| formula | case | method | remark | thermodynamic threshold (T = 0 K) [eV] |
|---|---|---|---|---|
| gas-phase dissociative ionization e⁻ + GaMe2(iPr) → GaMe(iPr) + CH3⁺ + 2 e⁻ | - | r²SCAN-D4//ωB97X-D3(BJ) | not checked against measurements | 13.09 |
| the gas-phase dissociative electron attachment e⁻ + Ir(C5Me5) → Ir⁻ + C5Me5 | - | PBE0-D3(BJ)//ωB97X-D3(BJ) | not checked against measurements; a ground state's spin is unsure | 1.60 |
| the gas-phase dissociative ionization e⁻ + CHBrI → CHBr⁺ + I + 2 e⁻ | - | ωB97M-V//ωB97X-D3(BJ) | not checked against measurements | 11.29 |
| gas-phase dissociative ionization e⁻ + SbH2(OMe) → SbH(OMe)⁺ + H + 2 e⁻ | - | PBE0-D3(BJ)//ωB97X-D3(BJ) | not checked against measurements | 10.39 |
| gas-phase dissociative electron attachment e⁻ + Ge(OH)(dmap) → Ge(dmap) + OH⁻ | dmap: 1-dimethylamino-2-propoxo | B2GP-PLYP-D3(BJ)//ωB97X-D3(BJ) | not checked against measurements | 2.66 |
| the gas-phase dissociative ionization e⁻ + TaF3Cl → TaF3⁺ + Cl + 2 e⁻ | - | B2GP-PLYP-D3(BJ)//ωB97X-D3(BJ) | not checked against measurements | 12.32 |
| dissociative electron capture by RuH(PF<sub>3</sub>)<sub>2</sub> in the gas phase giving RuH(PF<sub>3</sub>) + PF<sub>3</sub>⁻ | - | B2GP-PLYP-D3(BJ)//ωB97X-D3(BJ) | not checked against measurements | 2.14 |
| gas-phase reaction e + SiH<sub>3</sub>(OCH<sub>2</sub>CF<sub>3</sub>) → SiH<sub>2</sub>(OCH<sub>2</sub>CF<sub>3</sub>)⁺ + H + 2e with rearrangement of the fragment ion | - | CCSD(T)//ωB97X-D3(BJ) | not checked against measurements | 10.43 |